Calculated properties

formula	theory	remark	log10 of the HPL rate constant k∞ in s⁻¹ at 200 °C	log10 of the HPL rate constant k∞ in s⁻¹ at 300 °C	log10 of the HPL rate constant k∞ in s⁻¹ at 400 °C
gas-phase reaction Ta(NEt)Et3 → Ta(NEt)HEt2 + C2H4	transition-state theory on r2SCAN-D4//ωB97M-V	not checked against measurements; the saddle lies below the separated products	-1.5	0.9	2.6
the gas-phase reaction TeH(iPr) → Te + C3H8	transition-state theory on PBE0-D3(BJ)	not checked against measurements; the products need a change of spin	-4.1	-1.1	1.0
gas-phase reaction Si(tBu)Cl3 → SiHCl3 + Me2C=CH2	transition-state theory on ωB97M-V//PBE0-D3(BJ)	not checked against measurements	-24.4	-17.8	-13.2
the gas-phase reaction TaF4(OEt) → TaF4(OH) + C2H4	transition-state theory on PBE0-D3(BJ)	not checked against measurements	-11.3	-7.0	-3.9
the gas-phase reaction ZnH(iPr) → ZnH2 + propene	transition-state theory on CCSD(T)//PBE0-D3(BJ)	not checked against measurements	-7.1	-3.5	-1.0
gas-phase reaction ZnMe(NiPr2) → ZnMe(NHiPr) + propene	transition-state theory on r2SCAN-D4//PBE0-D3(BJ)	not checked against measurements	-14.5	-9.6	-6.2
the gas-phase reaction Be(NEtMe)2 → Be(NHMe)(NEtMe) + C2H4	transition-state theory on PBE0-D3(BJ)	not checked against measurements	-18.4	-12.8	-8.8
gas-phase reaction InH2(vinyl) → InH + C2H4	transition-state theory on CCSD(T)//PBE0-D3(BJ)	not checked against measurements	-10.9	-6.6	-3.7
gas-phase reaction ZrCp(NMe2)3 → ZrCpH(NMe2)2 + MeN=CH2	transition-state theory on ωB97M(2)//PBE0-D3(BJ)	not checked against measurements	-8.1	-4.5	-1.9
gas-phase reaction SiCl3(OtBu) → SiCl3(OH) + Me2C=CH2	transition-state theory on ωB97M-V//PBE0-D3(BJ)	not checked against measurements	-7.2	-3.5	-0.8
the gas-phase reaction Hf(iBu)(OMe)3 → HfH(OMe)3 + Me2C=CH2	transition-state theory on CCSD(T)//PBE0-D3(BJ)	not checked against measurements	-2.3	0.4	2.3
gas-phase reaction SiH3(OtBu) → SiH2 + tBuOH	transition-state theory on CCSD(T)//PBE0-D3(BJ)	not checked against measurements	-21.9	-15.7	-11.3
gas-phase reaction SiMe(OMe)3 → SiHMe(OMe)2 + HCHO	transition-state theory on PBE0-D3(BJ)	not checked against measurements	-20.2	-14.4	-10.3
gas-phase reaction TaCl4(OMe) → TaHCl4 + HCHO	transition-state theory on ωB97M(2)//PBE0-D3(BJ)	not checked against measurements; the saddle lies below the separated products	-11.1	-6.8	-3.8
gas-phase reaction NiHBr → Ni + HBr	transition-state theory on r2SCAN-D4//PBE0-D3(BJ)	not checked against measurements; the saddle lies below the separated products; a ground state's spin is unsure; the program warned about an electronic state	-9.5	-5.3	-2.3
gas-phase reaction Ge(NEtMe)4 → Ge(NHMe)(NEtMe)3 + C2H4	transition-state theory on ωB97M-V//PBE0-D3(BJ)	not checked against measurements	-16.8	-11.4	-7.6